Simulation summary

Ca4GeTe4S (I4) by PET-OMAD-S (machine-learned potential) → incompressibility 41 GPa